Computed values

4H-SiC [#186], $\mathrm{Si_{i}}$ center, 4H polytype, charge +1, spin 1/2, about C1 symmetry, nucleus: Si with 4 C at 1.82 to 2.03 Å and 1 Si at 2.35 Å, 3.43 Å from the atom with the most spin; HSE06 (remark: this charge is never the stable one; probably depends on the cell's size; sensitive to the k-mesh; rough, as it's sensitive to the k-mesh; the isotropic part lacks core polarization); smallest-magnitude principal value of the ²⁹Si hyperfine tensor -33.2 MHz; ²⁹Si hyperfine parameter A$_2$ (principal values ordered by magnitude) -34.3 MHz; silicon-29 hyperfine interaction along the principal axis of strongest coupling -51.1 MHz